{"formula": "HgBeO₂", "sg": "Pna2₁", "xc": "r2SCAN+rVV10", "net magnetization [μ_B/atom]": 0.00}
{"formula": "SrSi2", "sg": "P63mc", "xc": "r2SCAN+rVV10", "net magnetization [μ_B/atom]": 0.00}
{"formula": "Mg8VO9", "sg": "P-3m1", "xc": "r2SCAN+U", "spin-spiral energy gain over the lowest collinear state [meV per magnetic atom]": 10.5, "spin-spiral rotation angle per unit length [° per nm]": 806, "pitch length of the magnetic spiral [Å]": 4, "angular deviation δθ from collinearity for the nearest twisted spin pair in the magnetic spiral [deg]": 60}
{"formula": "Na4MoSe5", "sg": "P1", "xc": "DFT (r2SCAN)", "crystal density [g/cm^3]": 3.70, "decomposition energy ΔE_d (compound minus competing phases) [meV/atom]": 52}